Formula, Space group, Method, Spin moment of W [μB]
monoclinic violet tungsten oxide, -, r²SCAN+rVV10, 0.00
monoclinic tungsten dioxide, P2_1/c, PBE0, 0.00
tungsten ditelluride, Pmn2_1, revPBE+D3, 0.00
WCl4, C2/m, r²SCAN0, 0.00